Q: What does RPBE//r2SCAN+rVV10 give for the etch step (*O)2Si(OH)2 + H2O(g) → (*O)Si(OH)3 + *OH (H2O breaking the Si-O back bond; once the site has reacted with 1 H2O) on amorphous SiO$_{2}$ surface with 1.4 free OH/nm² (four-coordinate Si site, Si-O = 1.61/1.63/1.63/1.64 Å in the initial state, 1.61 Å bond dissociates, 1.45 nm² periodic cell) (remark: not checked against measurements; one patch of a glass that a learned potential made; one site of one small amorphous model; the surface is metastable, as it has a lower form)?
A: The reactant adsorption energy (negative if bound) is -0.14 eV, the energy change on forming the product from the separated reactants is 0.24 eV and the reaction energy from separated reactants to product at the most favorable site found is -0.28 eV.

Task: estimate the rev-vdW-DF2//r2SCAN+rVV10 result for the reaction PCl3(g) → PCl2* + Cl* (dissociative adsorption; the two halves go to facing atoms of two dimer rows) at whichever two nearby dimer atoms give the lowest path (bare Ge and bare Ge) on unpassivated, adsorbate-free Ge(001) surface, 2×1 (surface cell area 2.56 nm²) (remark: not checked against measurements).
Answer: adsorption energy before reaction (negative if bound) -0.71 eV, E(product) − E(separated reactants) -1.71 eV and reaction energy at the most stable site found, from separated reactants to product -1.76 eV

Task: estimate the rev-vdW-DF2//r2SCAN+rVV10 result for the reaction N-H* + GeH4 → N-GeH3* + H2 (first ligand exchange) on β-Si$_{3}$N$_{4}$(0001) slab with 6.0 NH$_{2}$ and 6.0 NH surface sites per nm² (1.50 nm² surface cell) (remark: not checked against measurements).
Answer: reactant adsorption energy (negative if bound) -0.19 eV, ΔE from infinitely separated reactants to infinitely separated products -0.02 eV, ΔE (separated reactants → adsorbed products, before desorption) -0.08 eV and volatile by-product desorption energy 0.06 eV

Task: estimate the HSE06-D3(BJ)//r2SCAN+rVV10 result for the reaction O-H* + Cu(hfac)2 → O-Cu(hfac)* + Hhfac (first ligand exchange) on hydroxylated α-Al$_{2}$O$_{3}$(0001) with 15.3 bridging OH/nm² (surface cell area 1.37 nm²) (remark: not checked against measurements).
Answer: adsorption energy before reaction (negative if bound) -1.94 eV, reaction energy after desorption of the gaseous product, relative to the separated reactants 0.19 eV, energy change from the separated reactants to the separated products, at the energetically preferred site found -0.27 eV, reaction energy ΔE, separated reactants → adsorbed products (before desorption) -0.82 eV and energy of desorption of the gaseous product 1.01 eV

Task: estimate the HSE06-D3(BJ)//r2SCAN+rVV10 with a ωB97M-V cluster correction result for the etch step (*Si)(*SiH)2Si• + CHF3(g) → (*Si)(*SiH)2SiF + CHF2(g) (the dangling bond taking F from CHF3) on Si(110):H (1 H per top Si) (1.25 nm² supercell) (remark: not checked against measurements).
Answer: reactant adsorption energy (negative if bound) -0.14 eV, relative energy of the separated products (separated reactants = 0) -0.31 eV, energy of the adsorbed products relative to the separated reactants -0.43 eV and desorption energy E$_{des}$ of the volatile product 0.12 eV

Task: estimate the rev-vdW-DF2//r2SCAN+rVV10 result for the reaction O-H* + Zn(acac)2 → O-Zn(acac)* + Hacac (first ligand exchange) on hydroxylated wurtzite ZnO(0001), with 5.6 bridging OH per nm² (1.08 nm² cell) (remark: not checked against measurements; a bond of the adsorbed molecule has already changed; the polar slab has an unscreened field).
Answer: adsorption energy before reaction (negative if bound) -1.68 eV

Q: What does HSE06-D3(BJ)//r2SCAN+rVV10 give for the reaction SnH4(g) + H* → SnH3* + H2(g) (exchange with a surface group; the two bonds swap partners) at a surface Sn atom next to Ge on Ge(001)-(2×1):H (surface cell area 2.56 nm²) (remark: not checked against measurements)?
A: The adsorption energy before reaction (negative if bound) is -0.37 eV, the reaction energy after desorption of the gaseous product, relative to the separated reactants is -0.92 eV, the reaction energy ΔE, separated reactants → adsorbed products (before desorption) is -1.00 eV and the energy of desorption of the gaseous product is 0.07 eV.

Task: estimate the RPBE//r2SCAN+rVV10 result for the ligand transfer F* + SOCl2 → Cl* + SOFCl, which hands Cl to a top Ga atom (originally bonded to 5 F) on GaF$_{3}$(01$\bar{1}$2) at its fivefold site (surface unit cell of 2.01 nm²) (remark: not checked against measurements).
Answer: adsorption energy before reaction (negative if bound) -0.14 eV and reaction energy before product desorption, relative to the separated reactants 0.73 eV

Task: estimate the RPBE//r2SCAN+rVV10 result for the reaction N2H4(g) → NH2* + NH2* (dissociative adsorption; NH2 goes to the Al atom and NH2 to the N atom) at two bonded surface atoms (bare Al and bare N) on clean AlN (10$\bar{1}$0) (surface cell area 1.23 nm²) (remark: not checked against measurements).
Answer: adsorption energy before reaction (negative if bound) -1.80 eV and reaction energy at the most stable site found, from separated reactants to product -2.42 eV